[r2SCAN] Cu3Au-type TiPt3, +1% axial strain in the [001] direction (remark: doubtful): density of states within about 0.2 eV of the Fermi level = 0.387 states/eV per atom
[SevenNet-l3i5 (machine-learned potential)] Ba7Bi3S2 [I4/mmm] (remark: without LO-TO splitting): top optical phonon = 193 cm⁻¹
[r2SCAN] TiRu4Ge3 [No. 47]: density of states within about 0.2 eV of the Fermi level = 0.191 states/eV per atom
[PBEsol] BaTiPb2O6 [No. 99]: volume = 14.5 Å³ per atom